C11H15AuCl2N2O2 (P1) | PBEsol0 | theoretical minimum direct energy gap: 3.476 eV
Pd3V2S8 (P-3m1) | rVV10 | theoretical minimum direct energy gap: 1.257 eV
Mg2InSbO6 (R3), +2% [0001] uniaxial strain | HSE | theoretical minimum direct energy gap: 4.073 eV | median photon energy of the optical transitions: 11.27 eV | strain energy: 3.043 meV/atom | tension-positive uniaxial stress: 4.570 GPa
C4H6N6O3 (C2/c), -2.4% (001) biaxial strain | r²SCAN+D3(BJ) | theoretical minimum direct energy gap: 2.228 eV
K2TeBr4I2 (C2/m), -3% (010) biaxial strain | r²SCAN-L | theoretical minimum direct energy gap: 2.175 eV
ordered W0.5Mo0.5O3, nanosheet, under an in-plane biaxial strain of -1% | PBE0@PBE | theoretical minimum direct energy gap: 4.386 eV
ScCsTe2O8 (P-3m1) | PBEsol0 | theoretical minimum direct energy gap: 5.537 eV
Sr2AlNbO6 (Fm-3m), +2.25% biaxial strain in the (111) plane | HISS | theoretical minimum direct energy gap: 5.206 eV | strain energy: 15.01 meV/atom | average in-plane stress (tensile positive): 8.932 GPa